Crystal  Symmetry  Functional  Site magnetic moment (max.) [μ_B]  Saturation magnetization [T]  Absolute value of the spin polarization at E$_F$ [%]  Magnetic energy difference ΔE = E$_{other}$ − E$_{FM}$ (lowest-energy other order) [meV per magnetic atom]
PuNbC2  I41/amd  r2SCAN meta-GGA  3.71  0.00  0.0  -87
EuCoO$_2$  P4/mmm, tetragonal  r2SCAN meta-GGA  6.45  1.15  86  -29
CaMn$_2$Ni$_3$  P6/mmm, hexagonal  r2SCAN meta-GGA  3.61  1.15  2  31
Sr$_2$Mn$_3$Bi$_2$O$_2$  I4/mmm, tetragonal  r2SCAN meta-GGA  4.13  0.00  0.0  -219